Within RPBE//rev-vdW-DF2, the reaction Ru(C6H6)(tmm)* → Ru(cyclo[CCHCHCHCHCH])(tmm)* + H* on Ru(0001) precovered with 7.5 CO per nm² (1.59 nm² cell, tmm: trimethylenemethane) (remark: the reactant is unbound in this method, so this means little) is found to have an activation energy (Ea) relative to the adsorbed reactant state of 0.69 eV.
the reaction SiI3OH* → SiI3* + OH* on Mo/Si-terminated tetragonal MoSi2(110) was studied in optB88-vdW//rev-vdW-DF2 (remark: the same calculation in rev-vdW-DF2 missed its lab check), where its activation energy (Ea) relative to the adsorbed reactant state equals 1.24 eV and its transition-state energy relative to the gas-phase reactant equals -1.79 eV.
ScI3* dissociation to ScI2* and I* on the Al/Sc-terminated Al3Sc(111) surface at a preadsorbed C2H5 coverage of 5.2 nm⁻² (surface cell area 1.16 nm²) was studied in rev-vdW-DF2 (remark: this method missed its lab check on clean surfaces' barriers; the layer rearranges into a higher form than its reference, and a lower one may exist; getting through the layer probably has a higher barrier; only an estimate, as no saddle converged), where its activation energy (Ea) relative to the adsorbed reactant state equals 1.11 eV and its transition-state energy relative to the gas-phase reactant equals -0.29 eV.
the reaction H2* → 2 H* on Al-terminated γ-TiAl(110) precovered with 11.0 Cl per nm² (surface cell area 1.37 nm²) was studied in RPBE//rev-vdW-DF2 (remark: the surface itself rearranges; the layer rearranges into a lower form than its reference; the layer has a lower arrangement that the search missed; the barrier may be too high, as the path starts above the reactants' lowest state; counts from the reactant's rearranged layer; the top may be too high, as its layer is in a higher form than the reactant's; may include a further rebuilding of the surface; the layer is metastable; the saddle is mainly another motion than the bond's breaking), where its activation energy (Ea) relative to the adsorbed reactant state equals 1.90 eV.
Within optB88-vdW//rev-vdW-DF2, the decomposition of chemisorbed or physisorbed CH3N(CH)CH2 to surface-bound CH3N(CH)CH and H on Al/Ru-terminated RuAl(110) (remark: the same calculation in rev-vdW-DF2 missed its lab check) is found to have an activation energy (Ea) relative to the adsorbed reactant state of 0.42 eV.
Within optB88-vdW//rev-vdW-DF2, the reaction HCHO* → CH2* + O* on Mo(110) precovered with 2.3 acac per nm² (1.75 nm² cell, acac: acetylacetonate) (remark: the same calculation in rev-vdW-DF2 missed its lab check on clean surfaces' barriers; the layer has a lower arrangement that the search missed) is found to have an activation energy (Ea) relative to the adsorbed reactant state of 0.50 eV.
the reaction O2* → 2 O* on Al/Cu-terminated θ-CuAl2(101) was studied in RPBE//rev-vdW-DF2 (remark: it probably has a faster way to split), where its activation energy (Ea) relative to the adsorbed reactant state equals 0.07 eV and its transition-state energy relative to the gas-phase reactant equals -2.27 eV.
Within RPBE//rev-vdW-DF2, the reaction Ir(C2H4)2(Cp)* → Ir(C2H4)2* + (Cp)* on Ir(111) precovered with 5.6 NH per nm² (surface cell area 1.61 nm²) (remark: the layer rearranges into a lower form than its reference; counts from the reactant's rearranged layer; the search may have missed a lower arrangement of the layer; a lower path, on which other bonds change too, may exist; the saddle is mainly another motion than the bond's breaking; the reactant is unbound in this method, so this means little) is found to have an activation energy (Ea) relative to the adsorbed reactant state of 2.49 eV.
Within r2SCAN+rVV10//rev-vdW-DF2, the reaction Al(CH3CH(CH2)CH3)F2* → Al(CH3CH(CH2)CH3)F* + F* on Al-terminated D023-ZrAl3(110) (remark: the same calculation in rev-vdW-DF2 missed its lab check) is found to have an activation energy (Ea) relative to the adsorbed reactant state of 0.56 eV and a transition-state energy relative to the gas-phase reactant of -1.85 eV.
the reaction Si2H6* → SiH3SiH2* + H* on Ni/Si-terminated NiSi(111) precovered with 2.6 PF3 per nm² (1.16 nm² cell) was studied in optB88-vdW//rev-vdW-DF2 (remark: the same calculation in rev-vdW-DF2 missed its lab check on clean surfaces' barriers; the layer rearranges into a higher form than its reference, and a lower one may exist), where its activation energy (Ea) relative to the adsorbed reactant state equals 0.59 eV and its activation energy of the reverse reaction from the separately adsorbed products equals 1.81 eV.
Within RPBE//rev-vdW-DF2, dissociation of adsorbed HCl into adsorbed Cl and H on Si-terminated TaSi2(10-12) precovered with 5.2 Cl per nm² (surface cell area 1.53 nm²) is found to have an activation energy (Ea) relative to the adsorbed reactant state of 0.43 eV, an activation energy of the reverse reaction from the separately adsorbed products of 1.61 eV and a difference in gas-referenced transition-state energy between the covered and clean surfaces (covered − clean) of 0.22 eV.
the reaction SiCl4* → SiCl3* + Cl* on Ni-terminated δ-Ni2Si(100) (axes b < a < c) precovered with 5.7 Cl per nm² (surface cell area 1.05 nm²) was studied in rev-vdW-DF2 (remark: this method missed its lab check on clean surfaces' barriers; DFT didn't follow the whole path), where its activation energy (Ea) relative to the adsorbed reactant state equals 0.71 eV.
the reaction Hf(CH3O)(MeCp)2* → Hf(CH3O)(MeCp)* + (MeCp)* on Hf/N-terminated HfN(100) was studied in optB88-vdW//rev-vdW-DF2 (remark: the same calculation in rev-vdW-DF2 missed its lab check; only an estimate, as no saddle converged), where its activation energy (Ea) relative to the adsorbed reactant state equals 0.12 eV.
Within r2SCAN+rVV10//rev-vdW-DF2, the reaction Rh(MeCp)(chd)* → Rh(chd)* + (MeCp)* on Rh(111) precovered with 5.7 NH per nm² (1.57 nm² cell, chd: 1,3-cyclohexadiene) (remark: the same calculation in rev-vdW-DF2 missed its lab check on clean surfaces' barriers; the barrier may be far too high, as the path may not begin at the reactant's lowest pose; DFT didn't follow the whole path; the slab's lower magnetic state isn't used) is found to have an activation energy (Ea) relative to the adsorbed reactant state of 1.42 eV and a transition-state energy relative to the gas-phase reactant of 0.38 eV.
Within rev-vdW-DF2, breakdown of CH2C(CH2)NCCH2 already adsorbed on Co/Si-terminated CoSi2(110) into CH2CNCCH2* and CH2* (remark: this method missed its lab check) is found to have an activation energy (Ea) relative to the adsorbed reactant state of 1.37 eV.
Within optB88-vdW//rev-vdW-DF2, surface Al(CH3)3 splitting into Al(CH3)2 and CH3, all adsorbed, on Al/Ni-terminated NiAl(110) precovered with 2.1 PF3 per nm² (surface cell area 0.94 nm²) (remark: the same calculation in rev-vdW-DF2 missed its lab check on clean surfaces' barriers) is found to have an activation energy (Ea) relative to the adsorbed reactant state of 0.22 eV, a transition-state energy relative to the gas-phase reactant of -0.74 eV and a difference in gas-referenced transition-state energy between the covered and clean surfaces (covered − clean) of -0.01 eV.
CoCl2* dissociation to CoCl* and Cl* on the Co/Si-terminated CoSi(100) surface at a preadsorbed CH3 coverage of 6.8 nm⁻² (surface cell area 1.17 nm²) was studied in r2SCAN+rVV10//rev-vdW-DF2 (remark: the same calculation in rev-vdW-DF2 missed its lab check on clean surfaces' barriers; the layer rearranges into a higher form than its reference, and a lower one may exist; the barrier may be too high, as the path starts above the reactants' lowest state; the energy of spin polarization is rev-vdW-DF2's; the slab's lower magnetic state isn't used), where its activation energy (Ea) relative to the adsorbed reactant state equals 0.91 eV.
the reaction Al(CH3CH(CH2)CH3)2(iPr-amd)* → Al(CH3CH(CH2)CH3)2* + iPr-amd* on Al-terminated Ni2Al3(10-11) (iPr-amd: N,N'-diisopropylacetamidinate) was studied in RPBE//rev-vdW-DF2 (remark: the barrier may be far too high, as the path may not begin at the reactant's lowest pose; the reactant is unbound in this method, so this means little), where its activation energy (Ea) relative to the adsorbed reactant state equals 0.23 eV.
Within r2SCAN+rVV10//rev-vdW-DF2, the reaction SiH3SiH* → SiH3* + SiH* on Sc/Si-terminated ScSi(010) (axes c < a < b) (remark: the same calculation in rev-vdW-DF2 missed its lab check; the saddle has no imaginary mode on a rigid slab) is found to have an activation energy (Ea) relative to the adsorbed reactant state of 0.32 eV.
the reaction SiH3Cl* → SiH2Cl* + H* on Si-terminated MnP-type RhSi(011) (axes b < a < c) precovered with 15.2 F per nm² (1.58 nm² cell) was studied in RPBE//rev-vdW-DF2 (remark: the surface itself rearranges; the layer rearranges into a lower form than its reference; an adsorbed state may be short-lived; the layer has a lower arrangement that the search missed; counts from the reactant's rearranged layer; the top may be too high, as its layer is in a higher form than the reactant's; may include a further rebuilding of the surface; the layer is metastable; a lower path, on which other bonds change too, may exist; only an estimate, as no saddle converged; a reactant or product has no intact minimum; the reactant is unbound in this method, so this means little), where its activation energy (Ea) relative to the adsorbed reactant state equals 3.18 eV.
Within r2SCAN+rVV10//rev-vdW-DF2, the reaction Co(CH3N(CH3)CH2CHN(CH3)CH3)Cl* → CoCl* + CH3N(CH3)CH2CHN(CH3)CH3* on Co(0001) (remark: the same calculation in rev-vdW-DF2 missed its lab check; an earlier saddle may be higher) is found to have an activation energy (Ea) relative to the adsorbed reactant state of 1.02 eV.
Within r2SCAN+rVV10//rev-vdW-DF2, *CF3 → *CF2 + *F over Pt(111) (remark: the same calculation in rev-vdW-DF2 missed its lab check) is found to have an activation energy (Ea) relative to the adsorbed reactant state of 0.80 eV.
dissociation of adsorbed TiF4 into TiF3* and F* on Al-terminated Al3Ti(110) bearing 5.7 C2H5 per nm² (surface cell area 1.4 nm²) was studied in rev-vdW-DF2 (remark: this method missed its lab check on clean surfaces' barriers; the surface itself rearranges; the layer rearranges into a higher form than its reference, and a lower one may exist; an adsorbed state may be short-lived; the barrier may be too high, as the path starts above the reactants' lowest state; the saddle has no imaginary mode on a rigid slab), where its activation energy (Ea) relative to the adsorbed reactant state equals 0.69 eV.
the reaction Al(N(CH3)2)2* → Al(N(CH3)2)* + N(CH3)2* on Al/Rh-terminated RhAl(110) precovered with 11.9 Al per nm² (surface cell area 1.01 nm²) was studied in r2SCAN+rVV10//rev-vdW-DF2 (remark: the same calculation in rev-vdW-DF2 missed its lab check on clean surfaces' barriers), where its activation energy (Ea) relative to the adsorbed reactant state equals 0.85 eV, its activation energy of the reverse reaction from the separately adsorbed products equals 1.26 eV and its difference in gas-referenced transition-state energy between the covered and clean surfaces (covered − clean) equals 0.54 eV.
Within RPBE//rev-vdW-DF2, the elementary step *SiIOCH(CH3)2 → *SiOCH(CH3)2 + *I on the Si/Ti-terminated (131) facet of TiSi2 (C54 structure, a < b < c) is found to have an activation energy (Ea) relative to the adsorbed reactant state of 0.00 eV.
Within optB88-vdW//rev-vdW-DF2, the reaction SiFI2* → SiI2* + F* on Si-terminated Mo5Si3(110) (remark: the same calculation in rev-vdW-DF2 missed its lab check) is found to have an activation energy (Ea) relative to the adsorbed reactant state of 0.71 eV.
Within rev-vdW-DF2, the reaction Al(C2H5)2(EtCp)* → Al(C2H5)(EtCp)* + C2H5* on Al/Ir-terminated IrAl(110) (remark: this method missed its lab check; an adsorbate's ring lies on the surface, and has nearly left its metal) is found to have an activation energy (Ea) relative to the adsorbed reactant state of 0.52 eV.
Al(CH3)2Cl(ads) → Al(CH3)Cl(ads) + CH3(ads) on Al3Ta(110) (Al termination, Al precoverage 17.2 nm⁻²) (surface cell area 1.4 nm²) was studied in r2SCAN+rVV10//rev-vdW-DF2 (remark: the same calculation in rev-vdW-DF2 missed its lab check on clean surfaces' barriers), where its activation energy (Ea) relative to the adsorbed reactant state equals 0.28 eV and its transition-state energy relative to the gas-phase reactant equals -0.63 eV.